Calculated properties

Task: estimate the harmonic transition-state theory on RPBE//rev-vdW-DF2 result for the reaction CH3CH2I* → C2H5* + I* on Mo(110) precovered with 5.3 Br per nm² (1.12 nm² cell) (remark: the layer rearranges into a higher form than its reference, and a lower one may exist; the reactant is unbound in this method, so this means little).
Answer: log10 of the forward rate constant in s⁻¹ (200 °C) 6.9, log10 of the forward rate constant in s⁻¹ (300 °C) 8.0 and log10 of the forward rate constant in s⁻¹ (400 °C) 8.7

Task: estimate the harmonic transition-state theory on r2SCAN+rVV10//rev-vdW-DF2 result for SiCl$_2$N(CH$_3$)$_2$(a) → N(CH$_3$)$_2$(a) + SiCl$_2$(a), Ti$_5$Si$_3$(0001), Si/Ti termination (remark: the same calculation in rev-vdW-DF2 missed its lab check on barriers; run without spin, with rev-vdW-DF2's change with spin added; the program warned about an electronic state).
Answer: log10 of the forward rate constant in s⁻¹ (200 °C) -2.5, log10 of the forward rate constant in s⁻¹ (300 °C) 0.4, log10 of the forward rate constant in s⁻¹ (400 °C) 2.4 and log10 of the backward rate constant in s⁻¹ (300 °C, per site at unit coverages) -1.8

Q: What does harmonic transition-state theory on rev-vdW-DF2 give for the dissociation of adsorbed AlH(CH$_3$)$_2$F into adsorbed AlH(CH$_3$)$_2$ and F on the Al/Ru-terminated RuAl(110) surface (remark: this method missed its lab check on barriers; the barrier may be too low, as DFT didn't follow the whole path)?
A: The log10 of the forward rate constant in s⁻¹ (200 °C) is 4.9, the log10 of the forward rate constant in s⁻¹ (300 °C) is 6.4, the log10 of the forward rate constant in s⁻¹ (400 °C) is 7.4 and the log10 of the backward rate constant in s⁻¹ (300 °C, per site at unit coverages) is 5.5.

Task: estimate the harmonic transition-state theory on RPBE//rev-vdW-DF2 result for the HfSi(210) surface reaction SiBr$_2$Cl$_2$* → SiBrCl$_2$* + Br* (Si-terminated slab, cell edges b < c < a) (remark: the reactant is unbound in this method, so this means little).
Answer: log10 of the forward rate constant in s⁻¹ (200 °C) 9.6, log10 of the forward rate constant in s⁻¹ (300 °C) 10.2 and log10 of the forward rate constant in s⁻¹ (400 °C) 10.6

Task: estimate the harmonic transition-state theory on RPBE//rev-vdW-DF2 result for the reaction Rh(EtCp)* + H* → Rh* + EtCpH* on Rh(100) (EtCpH: 1-ethylcyclopentadiene) (remark: the path may rise further; only an estimate, as no saddle converged).
Answer: log10 of the forward rate constant in s⁻¹ (200 °C, per site at unit coverages) -14.9, log10 of the forward rate constant in s⁻¹ (300 °C, per site at unit coverages) -10.4, log10 of the forward rate constant in s⁻¹ (400 °C, per site at unit coverages) -7.2 and log10 of the backward rate constant in s⁻¹ (300 °C, per site at unit coverages) -0.1

Q: What does harmonic transition-state theory on r2SCAN+rVV10//rev-vdW-DF2 give for the step in which adsorbed HfNI$_2$ and adsorbed H react to give adsorbed HfNI and adsorbed HI on Hf/N-terminated HfN(100) (remark: the same calculation in rev-vdW-DF2 missed its lab check on barriers; close to its periodic image, so may depend on the cell's size; freeing the products takes more than this barrier; the path's real top is probably higher; only an estimate, as no saddle converged; a reactant or product has no intact minimum)?
A: The log10 of the forward rate constant in s⁻¹ (200 °C, per site at unit coverages) is -21.0, the log10 of the forward rate constant in s⁻¹ (300 °C, per site at unit coverages) is -15.0 and the log10 of the forward rate constant in s⁻¹ (400 °C, per site at unit coverages) is -10.9.

Task: estimate the harmonic transition-state theory on r2SCAN+rVV10//rev-vdW-DF2 result for the reaction Ru(C2H5)Cp(CO)2* → Ru(C2H5)(CO)2* + (Cp)* on Ru(0001) precovered with 3.8 NH per nm² (1.59 nm² cell) (remark: the same calculation in rev-vdW-DF2 missed its lab check on clean surfaces' barriers; DFT didn't follow the whole path; may be too fast, as any rise to the separated fragments isn't counted).
Answer: log10 of the forward rate constant in s⁻¹ (200 °C) 7.0, log10 of the forward rate constant in s⁻¹ (300 °C) 8.0, log10 of the forward rate constant in s⁻¹ (400 °C) 8.8 and log10 of the reaction probability per collision from the gas (300 °C, if the layer doesn't block it) 0.0

Task: estimate the harmonic transition-state theory on r2SCAN+rVV10//rev-vdW-DF2 result for the decomposition of adsorbed Ni(CH$_3$N(CH$_3$)CH$_2$CHN(CH$_3$)CH$_3$)Cl$_2$ to adsorbed NiCl$_2$ and CH$_3$N(CH$_3$)CH$_2$CHN(CH$_3$)CH$_3$ species on the Al/Ni-terminated (110) surface of NiAl (remark: the same calculation in rev-vdW-DF2 missed its lab check on barriers).
Answer: log10 of the forward rate constant in s⁻¹ (200 °C) 8.8, log10 of the forward rate constant in s⁻¹ (300 °C) 9.7, log10 of the forward rate constant in s⁻¹ (400 °C) 10.4 and log10 of the backward rate constant in s⁻¹ (300 °C, per site at unit coverages) 8.3

Q: What does harmonic transition-state theory on rev-vdW-DF2 give for the reaction Pt(CH3)2(CO)2* → Pt(CH3)(CO)2* + CH3* on Si-terminated PtSi(011) (axes b < a < c) precovered with 5.7 I per nm² (1.58 nm² cell) (remark: this method missed its lab check on clean surfaces' barriers; the surface itself rearranges; the layer rearranges into a higher form than its reference, and a lower one may exist; may be too fast, as any rise to the separated fragments isn't counted)?
A: The log10 of the forward rate constant in s⁻¹ (200 °C) is -6.6, the log10 of the forward rate constant in s⁻¹ (300 °C) is -3.5, the log10 of the forward rate constant in s⁻¹ (400 °C) is -1.3 and the log10 of the reaction probability per collision from the gas (300 °C, if the layer doesn't block it) is -17.3.

Q: What does harmonic transition-state theory on RPBE//rev-vdW-DF2 give for the surface reaction Al(CH$_3$CH(CH$_2$)CH$_3$)(Cp)(ads) → Al(Cp)(ads) + CH$_3$CH(CH$_2$)CH$_3$(ads) on IrAl(110) with Al/Ir termination (remark: an adsorbate's ring lies on the surface, and has nearly left its metal; the barrier may be far too high, as the top wasn't joined to the reactant; no saddle, as the path falls straight to the products)?
A: The log10 of the forward rate constant in s⁻¹ (200 °C) is 2.1, the log10 of the forward rate constant in s⁻¹ (300 °C) is 4.2 and the log10 of the forward rate constant in s⁻¹ (400 °C) is 5.6.

Q: What does harmonic transition-state theory on optB88-vdW//rev-vdW-DF2 give for conversion of surface-bound Ir(N,N′-dimethylacetamidinato)(CO)$_2$ into Ir(CH$_3$NC(CH$_3$)NCH$_2$)(CO)$_2$* and an adsorbed H atom on a (111) iridium surface with a coadsorbed NH layer of 5.6 per nm² (1.61 nm² cell, Me-amd: N,N'-dimethylacetamidinate) (remark: the same calculation in rev-vdW-DF2 missed its lab check on clean surfaces' barriers; the layer has a lower arrangement that the search missed; the layer rearranges into a higher form than its reference, and a lower one may exist; the search may have missed a lower arrangement of the layer; may be too fast, as any rise to the separated fragments isn't counted)?
A: The log10 of the forward rate constant in s⁻¹ (200 °C) is 4.4, the log10 of the forward rate constant in s⁻¹ (300 °C) is 5.8, the log10 of the forward rate constant in s⁻¹ (400 °C) is 6.8 and the log10 of the reaction probability per collision from the gas (300 °C, if the layer doesn't block it) is 0.0.

Q: What does harmonic transition-state theory on optB88-vdW//rev-vdW-DF2 give for the reaction SiF(CH3)3* → Si(CH3)3* + F* on Pt(111) (remark: the same calculation in rev-vdW-DF2 missed its lab check on barriers)?
A: The log10 of the forward rate constant in s⁻¹ (200 °C) is -3.1, the log10 of the forward rate constant in s⁻¹ (300 °C) is -0.5, the log10 of the forward rate constant in s⁻¹ (400 °C) is 1.4, the log10 of the backward rate constant in s⁻¹ (300 °C, per site at unit coverages) is 9.8 and the log10 of the reaction probability per collision from the gas (300 °C) is -10.8.

Task: estimate the harmonic transition-state theory on r2SCAN+rVV10//rev-vdW-DF2 result for the reaction ScCp2* + H* → Sc(Cp)* + CpH* on Sc/Si-terminated ScSi(010) (axes c < a < b) (remark: the same calculation in rev-vdW-DF2 missed its lab check on barriers; the path's real top is probably higher; only an estimate, as no saddle converged).
Answer: log10 of the forward rate constant in s⁻¹ (200 °C, per site at unit coverages) -14.9, log10 of the forward rate constant in s⁻¹ (300 °C, per site at unit coverages) -9.9, log10 of the forward rate constant in s⁻¹ (400 °C, per site at unit coverages) -6.4 and log10 of the backward rate constant in s⁻¹ (300 °C, per site at unit coverages) 6.1

Task: estimate the harmonic transition-state theory on rev-vdW-DF2 result for the reaction Ni(tmeda)Cl2* + Si* → Ni(tmeda)Cl* + SiCl* on Ni/Si-terminated NiSi(111) precovered with 2.6 Si per nm² (1.54 nm² cell, tmeda: tetramethylethylenediamine) (remark: this method missed its lab check on clean surfaces' barriers; an adsorbed state may be short-lived; may be too fast, as any rise to the separated fragments isn't counted; further bonds break past the saddle).
Answer: log10 of the forward rate constant in s⁻¹ (200 °C, per site at unit coverages) 7.5, log10 of the forward rate constant in s⁻¹ (300 °C, per site at unit coverages) 8.5 and log10 of the forward rate constant in s⁻¹ (400 °C, per site at unit coverages) 9.1

Task: estimate the harmonic transition-state theory on r2SCAN+rVV10//rev-vdW-DF2 result for the reaction Ti(CH3)2Cp2* → Ti(cyclo[CCHCHCHCH])(CH3)2(Cp)* + H* on N/Ti-terminated TiN(100) (remark: the same calculation in rev-vdW-DF2 missed its lab check on barriers).
Answer: log10 of the forward rate constant in s⁻¹ (200 °C) 1.8, log10 of the forward rate constant in s⁻¹ (300 °C) 3.5, log10 of the forward rate constant in s⁻¹ (400 °C) 4.8, log10 of the backward rate constant in s⁻¹ (300 °C, per site at unit coverages) 4.0 and log10 of the reaction probability per collision from the gas (300 °C) -4.7

Q: What does harmonic transition-state theory on optB88-vdW//rev-vdW-DF2 give for the reaction Al(dmap)Cl2* → Al(dmap)Cl* + Cl* on Al/Cu-terminated θ-CuAl2(101) (dmap: 1-dimethylamino-2-propoxide) (remark: the same calculation in rev-vdW-DF2 missed its lab check on barriers)?
A: The log10 of the forward rate constant in s⁻¹ (200 °C) is 8.6, the log10 of the forward rate constant in s⁻¹ (300 °C) is 9.3, the log10 of the forward rate constant in s⁻¹ (400 °C) is 9.8, the log10 of the backward rate constant in s⁻¹ (300 °C, per site at unit coverages) is 8.6 and the log10 of the reaction probability per collision from the gas (300 °C) is 0.0.

Task: estimate the harmonic transition-state theory on r2SCAN+rVV10//rev-vdW-DF2 result for the reaction Al(CH3)2(Cp)* → Al(CH3)2* + (Cp)* on Al-terminated D023-ZrAl3(110) (remark: the same calculation in rev-vdW-DF2 missed its lab check on barriers; the barrier may be far too high, as the path may not begin at the reactant's lowest pose).
Answer: log10 of the forward rate constant in s⁻¹ (200 °C) 7.9, log10 of the forward rate constant in s⁻¹ (300 °C) 8.7, log10 of the forward rate constant in s⁻¹ (400 °C) 9.3, log10 of the backward rate constant in s⁻¹ (300 °C, per site at unit coverages) 6.1 and log10 of the reaction probability per collision from the gas (300 °C) 0.0

Task: estimate the harmonic transition-state theory on optB88-vdW//rev-vdW-DF2 result for the reaction Ni(EtCp)2* + O* → Ni(EtCp)* + cyclo[C(CH2CH3)(O)CHCHCHCH]* on Ni(111) (remark: the same calculation in rev-vdW-DF2 missed its lab check on barriers; the path may rise further; only an estimate, as no saddle converged).
Answer: log10 of the forward rate constant in s⁻¹ (200 °C, per site at unit coverages) 6.8, log10 of the forward rate constant in s⁻¹ (300 °C, per site at unit coverages) 7.7, log10 of the forward rate constant in s⁻¹ (400 °C, per site at unit coverages) 8.3 and log10 of the backward rate constant in s⁻¹ (300 °C, per site at unit coverages) 2.3

Q: What does harmonic transition-state theory on rev-vdW-DF2 give for the Langmuir–Hinshelwood step HCl* + O* → OH* + Cl* on Al-terminated Ni$_2$Al$_3$(10-11) (remark: this method missed its lab check on barriers)?
A: The log10 of the forward rate constant in s⁻¹ (200 °C, per site at unit coverages) is 11.9, the log10 of the forward rate constant in s⁻¹ (300 °C, per site at unit coverages) is 11.8, the log10 of the forward rate constant in s⁻¹ (400 °C, per site at unit coverages) is 11.8 and the log10 of the backward rate constant in s⁻¹ (300 °C, per site at unit coverages) is 1.1.

Q: What does harmonic transition-state theory on rev-vdW-DF2 give for the reaction Ni(CH2CHCH2)(Cp)* → Ni(Cp)* + CH2CHCH2* on Si-terminated NiSi2(111) precovered with 5.2 CH3 per nm² (surface cell area 1.15 nm²) (remark: this method missed its lab check on clean surfaces' barriers; DFT didn't follow the whole path; may be too fast, as any rise to the separated fragments isn't counted)?
A: The log10 of the forward rate constant in s⁻¹ (200 °C) is 8.4, the log10 of the forward rate constant in s⁻¹ (300 °C) is 9.4, the log10 of the forward rate constant in s⁻¹ (400 °C) is 10.1 and the log10 of the reaction probability per collision from the gas (300 °C, if the layer doesn't block it) is -4.0.

Task: estimate the harmonic transition-state theory on r2SCAN+rVV10//rev-vdW-DF2 result for the reaction TiCpCl3* → TiCl3* + (Cp)* on Si-terminated C54-TiSi2(111) precovered with 7.3 CH3 per nm² (surface cell area 1.36 nm²) (remark: the same calculation in rev-vdW-DF2 missed its lab check on clean surfaces' barriers; the surface itself rearranges; the layer rearranges into a lower form than its reference; counts from the reactant's rearranged layer; the top may be too high, as its layer is in a higher form than the reactant's; may include a further rebuilding of the surface; only an estimate, as no saddle converged; may be too fast, as any rise to the separated fragments isn't counted).
Answer: log10 of the forward rate constant in s⁻¹ (200 °C) -18.6, log10 of the forward rate constant in s⁻¹ (300 °C) -12.8 and log10 of the forward rate constant in s⁻¹ (400 °C) -8.6

Task: estimate the harmonic transition-state theory on r2SCAN+rVV10//rev-vdW-DF2 result for the reaction Rh(CH2CHCH2)(CO)2* → Rh(CO)2* + CH2CHCH2* on Si-terminated MnP-type RhSi(011) (axes b < a < c) precovered with 7.6 Cl per nm² (surface cell area 1.58 nm²) (remark: the same calculation in rev-vdW-DF2 missed its lab check on clean surfaces' barriers; the layer rearranges into a higher form than its reference, and a lower one may exist; the barrier may be too high, as the path starts above the reactants' lowest state; may be too fast, as any rise to the separated fragments isn't counted).
Answer: log10 of the forward rate constant in s⁻¹ (200 °C) 6.4, log10 of the forward rate constant in s⁻¹ (300 °C) 7.7 and log10 of the forward rate constant in s⁻¹ (400 °C) 8.7

Task: estimate the harmonic transition-state theory on rev-vdW-DF2 result for the reaction Si3H8* + F* → SiH3SiH2SiH2* + HF* on Si-terminated IrSi(011) (axes b < a < c) precovered with 5.1 F per nm² (1.57 nm² cell) (remark: this method missed its lab check on clean surfaces' barriers; an adsorbed state may be short-lived; it may split as it lands; the surface itself rearranges; the layer rearranges into a higher form than its reference, and a lower one may exist; the barrier may be too high, as the path starts above the reactants' lowest state; only an estimate, as no saddle converged; further bonds break past the saddle).
Answer: log10 of the forward rate constant in s⁻¹ (200 °C, per site at unit coverages) 1.9, log10 of the forward rate constant in s⁻¹ (300 °C, per site at unit coverages) 3.6 and log10 of the forward rate constant in s⁻¹ (400 °C, per site at unit coverages) 4.8

Task: estimate the harmonic transition-state theory on RPBE//rev-vdW-DF2 result for SiH$_3$CH$_3$(ads) → SiH$_2$CH$_3$(ads) + H(ads) on NbSi$_2$(10-12) (Si termination, F precoverage 16.3 nm⁻²) (surface cell area 1.53 nm²) (remark: the surface itself rearranges; it may split as it lands; the layer has a lower arrangement that the search missed; the layer rearranges into a higher form than its reference, and a lower one may exist; may include a further rebuilding of the surface; the reactant is unbound in this method, so this means little).
Answer: log10 of the forward rate constant in s⁻¹ (200 °C) -11.6, log10 of the forward rate constant in s⁻¹ (300 °C) -7.6 and log10 of the forward rate constant in s⁻¹ (400 °C) -4.8